Calculated properties

## double perovskite Sr₂CdWO₆ (P2₁/c, #14), electrons as charge carriers
HSE06+SOC results
Seebeck coefficient at 900 K (doping 1e+18 per cm³): -799 μV/K
Seebeck coefficient at 900 K (doping 1e+19 per cm³): -600 μV/K
Seebeck coefficient at 900 K (doping 1e+20 per cm³): -402 μV/K
Seebeck coefficient at 900 K (doping 1e+21 per cm³): -207 μV/K

## ScZn2 (P63/mmc)
DFT (r2SCAN) results
highest mode slope: 5.2 cm-1/GPa
highest mode Gruneisen parameter: 1.87
least Gruneisen parameter of modes from 50 cm-1: 1.31
bulk modulus: 92 GPa

## K₄SnSb₂F₁₄ (P1̄, #2)
DFT (r2SCAN) results
electronic permittivity: 2.24
ionic permittivity: 5.25
refractive index: 1.50
birefringence: 0.049
reflectance below the gap: 0.040
electronic polarisability: 23.8 Å³ per formula unit

## Sr2CaRhO6 (P21/c)
DFT (r2SCAN) results
nearest neighbours (Rh–O): 1.92 Å
nearest neighbours (Ca–O): 2.26 Å
nearest neighbours (Sr–O): 2.52 Å

## CaRuO3 (Cmcm)
DFT (r2SCAN) results
formation energy: -2.07 eV per atom

## CoCrO₄ (Cmcm, #63)
r²SCAN+U results
rms displacement at 298 K (O, a): 0.091 Å
rms displacement at 298 K (O, b): 0.093 Å
rms displacement at 298 K (O, c): 0.094 Å

## Zr₂(AsO₄)₂(SO₄) (Cc, #9)
DFT (r2SCAN) results
remark: signs depend on the cell's orientation
Pockels coefficient (r11): 0.84 pm/V
Pockels coefficient (r31): 0.74 pm/V
Pockels coefficient (r53): 0.71 pm/V
Pockels coefficient (r13): -0.68 pm/V
Pockels coefficient (r62): 0.54 pm/V
Pockels coefficient (r42): 0.46 pm/V

## AgCuS (Pnma, #62)
DFT (r2SCAN) results
rms displacement along one axis at 298 K (Ag): 0.192 Å
rms displacement along one axis at 298 K (Cu): 0.146 Å
rms displacement along one axis at 298 K (S): 0.122 Å

## ZrSnF₆ (P2/c, #13)
r²SCAN+rVV10 results
mean phonon frequency (Zr): 245 cm-1
mean phonon frequency (Sn): 113 cm-1
mean phonon frequency (F): 286 cm-1

## Tb2TiO5 (Pnma), at 600 K
DFT (r2SCAN) results
cubic forces at classical thermal displacements percent of harmonic: 20
four phonon percent of heat carrying phonons scattering: 7
tunnelling percent of conductivity: 18

## CdAlSbS (R3m, #160)
r²SCAN+rVV10 results
rms displacement at 298 K (S, c): 0.101 Å
rms displacement at 298 K (S, perpendicular to c): 0.114 Å

## Ba4Nb2TeO12 (R3m)
DFT (r2SCAN) results
remark: signs depend on the cell's orientation
electrons' part of the Pockels coefficient (r51): -0.35 pm/V
electrons' part of the Pockels coefficient (r33): -0.88 pm/V
electrons' part of the Pockels coefficient (r13): -0.32 pm/V
electrons' part of the Pockels coefficient (r22): 0.35 pm/V